DFT results

## hydroxylated (-111) face of monoclinic-phase HfO2 bearing 2.3 terminal and 2.3 bridging OH groups per square nanometer, surface Hf atom (bonded to 6 O, and to Cl of the adsorbate; 1.7 Å below the adsorbate-free surface's top heavy atom; one of 2 alike) beside the adsorbed product of the step O-H* + HfCl4 → O-HfCl3* + HCl, coverage 0.76 per nm²
HSE06 ΔSCF on r2SCAN+rVV10 geometries results
remark: its lab check passed, but had no case like this; the product may have lower forms; less sure for a transition metal in a compound
core-level Hf 4f7/2 binding-energy shift (relative to the substrate's own line): 0.15 eV